C7H10N2O2 [P-1]
functional: r2SCAN+rVV10 shifted to the HSE06 gap
refractive index at 589 nm in a direction 57° from the b axis: 1.55
refractive index at 589 nm in a direction 42° from the b axis: 1.69
index of refraction at 589 nm for light polarized 32° from the c-axis: 1.76

KDySiS4 [P2_1, no. 4]
functional: r2SCAN shifted to the HSE06 gap
refractive index (589 nm, nearly ⊥ ab plane): 2.15
refractive index nb at 589 nm: 2.20
index of refraction at 589 nm along a principal axis tilted 4° from a: 2.25

Mg2Sn3O8 [P63mc]
functional: r2SCAN shifted to the HSE06 gap
real part of the refractive index at 589 nm with the electric field perpendicular to c: 1.89
RI at 589 nm (along c): 1.81

Tl3Tb2YTe6 [C2/m, no. 12]
functional: r2SCAN+rVV10 shifted to the HSE06 gap
refractive index nb at 589 nm: 3.48
RI at 589 nm (along a): 3.48
refractive index at 589 nm normal to the ab plane: 3.56